Calculated properties

1. orthorhombic AgHg₂BS₄ in Pmn2₁, sulfur-site selenium (SeS) (site 3 of 3), 1 in 16: r2SCAN+SOC (remark: doubtful: it includes the strain energy of another functional's geometry) ΔE_sub 0.2 eV
2. trigonal Mg₃CdZn₄O₈ in P3m1, neutral oxygen vacancy (VO) (site 3 of 8), 48-atom cell, from the pure elements: r2SCAN+rVV10 defect formation enthalpy ΔH_f 2.0 eV
3. triclinic Hg₆SSe₂Te₃ in P1, tellurium-site phosphorus (PTe) (site 1 of 3), 1 in 9: HSE06 theoretical HOMO-LUMO energy gap ΔE_HL 0.000 eV
4. rhombohedral ZnRhF₆(10-10) surface in R-3, 7.2 Å film: PBEsol specific surface energy 0.7 J m-2
5. orthorhombic MgZrN₂(001) surface in Pnma, 11.1 Å film: optB86b-vdW (remark: doubtful: it includes the strain energy of another functional's geometry) specific surface energy 1.7 J m-2
6. AgCu8 in R-3, (10-11) surface, 3.8 Å film: r2SCAN average distance from each atom to its closest neighbor 2.444 Å, geometric slab thickness excluding atomic radii 3.053 Å, smallest interatomic separation 2.401 Å
7. monoclinic La₃Fe₂Sn₇ in P2/m, lanthanum-site yttrium (YLa) (next to 4 Fe and 10 Sn), 1 in 6: HSE06 density of states within about 0.4 eV of the Fermi energy 0.412 states/eV per atom, spin polarization around the Fermi energy -34.23 %
8. orthorhombic ScMnSi in Pnma: MACE-MPA-0 (machine-learned potential) atomic volume 16 A^3/atom
9. tetragonal ordered CdSe₀.₂Te₀.₈ in I-4m2: LDA conduction-band effective mass 0.03 mₑ
10. tetragonal ordered Ba₀.₇₅Sr₀.₂₅Mg in P4/mmm, neutral magnesium vacancy (VMg) (14-fold site), 32-atom cell, from the pure elements: r2SCAN defect formation enthalpy ΔH_f 0.6 eV
11. Ba2InPbP in P21/m: HSE06 theoretical smallest direct gap 0.605 eV
12. titanium dibromide, titanium-site vanadium in a sheet, 25% V: LDA (remark: doubtful: the cells may be in different spin or electronic states, so their differences needn't come from the stated change) theoretical largest spacing between adjacent energy levels near the Fermi level 0.296 eV, theoretical HOMO-LUMO energy gap ΔE_HL 0.054 eV
13. monoclinic Pd₃NiSi₄ in Pm, neutral nickel vacancy (VNi), 32-atom cell: r2SCAN density of states within about 0.4 eV of the Fermi energy 0.271 states/eV per atom
14. Heusler TiCo₂Al in Fm-3m, aluminum-site lead (PbAl), 1 in 8: r2SCAN ΔE_sub 2.4 eV
15. YAgS2 in P-421m, (001) surface, 4.1 Å film: r2SCAN specific surface energy 0.4 J m-2
16. monoclinic Mo₂Re₂S₅Te₃ in Pm, neutral rhenium vacancy (VRe) (4-fold site), 48-atom cell: r2SCAN+rVV10 mean radial shift ⟨Δr⟩ of the defect's first neighbours (negative if inward) 0.009 Å, greatest distance moved by any host atom 0.149 Å
17. orthorhombic LaZrCu in Cmcm: PBEsol density of states within about 0.2 eV of the Fermi energy 1.005 states/eV per atom, Voigt–Reuss–Hill shear modulus 24.42 GPa, Hill-averaged Young's modulus 64.07 GPa, ν_H 0.312, longitudinal sound speed in the polycrystalline material 3.499 km/s, transverse acoustic velocity v_T in polycrystalline form 1.830 km/s
18. rhombohedral Y₄TeSe₂ in R-3m, selenium-site phosphorus (PSe), 25% P: OFR2 density of states within about 0.4 eV of the Fermi energy 0.633 states/eV per atom
19. monoclinic Hf₃SnSe₈ in P2/m, neutral hydrogen interstitial (Hᵢ), 24-atom cell, from the pure elements: MACE-MPA-0+D3(BJ) (machine-learned potential) defect formation enthalpy ΔH_f 0.2 eV
20. 2H-molybdenum ditelluride in P6₃/mmc, molybdenum-site silver (AgMo), 1 in 8: HSE06 (remark: doubtful) total magnetization of the cell 0.500 Bohr magnetons, largest local spin magnetic moment μ_spin 0.648 Bohr magnetons
21. YPt2Al in P63/mmc, (10-10) surface, 7.5 Å film: PBEsol work function Φ 3.8 eV
22. monoclinic ordered WSe₀.₅Te₁.₅ in Cm, 2D sheet, 2 layers: rVV10 (remark: doubtful) IP 4.5 eV
23. orthorhombic HfWSi in Pnma, silicon-site cobalt (CoSi), 1 in 8: MACE-MPA-0 (machine-learned potential) ΔE_sub 1.6 eV
24. NaCl-type radium oxide(110) surface, 22.1 Å film: HSE06 theoretical smallest direct gap 2.347 eV